DFT results

Y<sub>4</sub>Ge<sub>3</sub> (I-43d, #220)
functional: PBEsol
bulk modulus K: 73 GPa

La<sub>2</sub>Be<sub>2</sub>O<sub>5</sub> (C2/c, #15)
functional: r2SCAN
bulk modulus K: 153 GPa

Zr<sub>2</sub>V<sub>2</sub>C<sub>3</sub> (C2/m, #12)
functional: r2SCAN
bulk modulus K: 207 GPa

Ta<sub>3</sub>Zn<sub>3</sub>N (Fd-3m, #227)
functional: r2SCAN
bulk modulus K: 203 GPa

Er4O4S3 (Amm2)
functional: r2SCAN
bulk modulus K: 109 GPa

Mn<sub>3</sub>FeGe<sub>2</sub> (Amm2, #38)
functional: r2SCAN
bulk modulus K: 97 GPa

Nd3TaO7 (Cmcm)
functional: r2SCAN+rVV10
bulk modulus K: 144 GPa

Gd<sub>3</sub>YO<sub>6</sub> (Ia-3, #206)
functional: r2SCAN
bulk modulus K: 143 GPa